HSE06-D3(BJ)//r²SCAN+rVV10 with a ωB97M-V cluster correction run on Si(110) with all other surface sites terminated by H, reaction GeH3SiH3(g) → GeH2SiH3* + H* (dissociative adsorption) at two bonded surface atoms (bare Si and bare Si), 1.25 nm² supercell (remark: r2SCAN+rVV10 missed its lab check on barriers) finished: activation energy Ea measured from the adsorbed state = 0.44 eV, saddle-point energy relative to the reactant asymptote = -0.15 eV, activation energy of the backward reaction = 2.50 eV, largest energy rise from any state to any later state along the reaction coordinate = 0.44 eV
ωB97M-V//r²SCAN+rVV10 run on OH-terminated amorphous SiO2 (4.1 OH nm⁻²), reaction O-H* + Ru(cymene)(chd) → O-Ru(chd)(cymene·H)* (Ru(cymene)(chd) = (1,3-cyclohexadiene)(p-cymene)ruthenium), 1.45 nm² supercell (remark: r2SCAN+rVV10 missed its lab check on barriers; a lower path may exist; one patch of a glass that a learned potential made; the adsorbed and transition states count from slightly different forms of the surface; the reference surface relaxed to a lower form; the slab has a lower form) finished: activation barrier relative to the adsorbed state = 1.94 eV